Computed values

## RbMgH$_3$ (rubidium magnesium hydride) (space group #166)
HSE06 results
calculated least direct gap: 4.47 eV
calculated band gap with spin-orbit coupling: 3.83 eV

## Cm$_3$Si$_2$S$_8$Br (space group #15)
r²SCAN results
calculated least direct gap: 2.71 eV

## Ba$_2$NbMoN$_5$ (barium niobium molybdenum nitride) (space group #36)
HSE06 results
calculated least direct gap: 2.71 eV
calculated band gap with spin-orbit coupling: 2.43 eV

## Br1 I1 Rh2 S2 (space group #8)
HSE06 results
calculated least direct gap: 1.61 eV
calculated band gap with spin-orbit coupling: 1.38 eV
calculated least direct gap with spin-orbit coupling: 1.40 eV

## quadruple perovskite YCu$_3$Co$_4$O$_{12}$
HSE06 results
calculated least direct gap: 2.19 eV
calculated band gap with spin-orbit coupling: 2.16 eV

## Cs$_5$Au$_4$Br (cesium gold bromide) (space group #71)
r²SCAN results
calculated least direct gap: 2.67 eV
calculated band gap with spin-orbit coupling: 2.60 eV

## CsV2P5O16 (space group Pc)
HSE06 results
calculated least direct gap: 3.32 eV

## TlSmS$_2$ (thallium samarium sulfide) (space group #166)
HSE06 results
remark: 4f levels left out
calculated least direct gap: 3.08 eV
calculated band gap with spin-orbit coupling: 2.18 eV
calculated least direct gap with spin-orbit coupling: 3.06 eV

## Fe2 O8 P2 Ra1 (space group #2)
HSE06 results
calculated least direct gap: 3.34 eV
calculated band gap with spin-orbit coupling: 3.34 eV

## Ba2 O11 Te2 V2 (space group #11)
r²SCAN results
calculated least direct gap: 3.57 eV
calculated band gap with spin-orbit coupling: 3.54 eV

## Cs$_2$Rb$_3$KH$_6$ (cesium rubidium potassium hydride) (space group #12)
HSE06 results
calculated least direct gap: 3.61 eV
calculated band gap with spin-orbit coupling: 3.59 eV

## Cs6 H5 I1 (space group #12)
HSE06 results
calculated least direct gap: 3.93 eV
calculated band gap with spin-orbit coupling: 3.90 eV
calculated least direct gap with spin-orbit coupling: 3.92 eV

## CuAlSnSe$_4$ (copper aluminum tin selenide) (space group #74)
HSE06 results
calculated least direct gap: 0.87 eV
calculated band gap with spin-orbit coupling: 0.67 eV
calculated least direct gap with spin-orbit coupling: 0.74 eV
experiment: CuAlSnSe4 (tetragonal): band gap 1.9 eV

## Ba3SiN3H (space group Cmce)
r²SCAN results
calculated least direct gap: 1.74 eV

## C₁₂H₁₂AgN₃O₅ (space group P1̄, #2)
r²SCAN+rVV10 results
calculated least direct gap: 2.27 eV

## BaCa$_4$Co$_2$N$_4$ (barium calcium cobalt nitride) (space group #130)
HSE06 results
calculated least direct gap: 1.74 eV

## C$_{16}$H$_{14}$N$_2$NiO$_5$ (space group #2)
HSE06 results
calculated least direct gap: 3.45 eV

## La$_2$Mo$_2$O$_9$ (lanthanum molybdenum oxide) (space group #1)
r²SCAN results
calculated least direct gap: 3.43 eV

## Sr$_2$AcPaAs$_4$ (strontium actinium protactinium arsenide) (space group #10)
HSE06 results
calculated least direct gap: 0.83 eV
calculated band gap with spin-orbit coupling: 0.63 eV
calculated least direct gap with spin-orbit coupling: 0.69 eV

## RbNaSn$_2$Br$_6$ (rubidium sodium tin bromide) (space group #146)
HSE06 results
calculated least direct gap: 2.34 eV
calculated band gap with spin-orbit coupling: 2.02 eV
calculated least direct gap with spin-orbit coupling: 2.06 eV

## AuTeBr8 (space group P-1)
HSE06 results
calculated least direct gap: 1.84 eV
calculated band gap with spin-orbit coupling: 1.78 eV
calculated least direct gap with spin-orbit coupling: 1.79 eV

## LuTaO$_4$ (lutetium tantalum oxide) (space group #14)
r²SCAN results
calculated least direct gap: 4.30 eV
calculated band gap with spin-orbit coupling: 4.06 eV

## Nd4 S12 Si3 (space group #161)
HSE06 results
remark: 4f levels left out
calculated least direct gap: 3.00 eV

## Th3P4-type Th$_3$Sb$_4$
r²SCAN+rVV10 results
calculated least direct gap: 0.47 eV
calculated band gap with spin-orbit coupling: 0.09 eV